When Be2RbBO3F2 (R32) (using the KBe2BO3F2 cell parameters) is calculated with AM05, the average electron effective mass is 0.54 mₑ.
When HfSiC2 (P6_3mc) (-0.8% biaxial strain parallel to (0001)) is calculated with optB88-vdW, the average electron effective mass is 0.31 mₑ.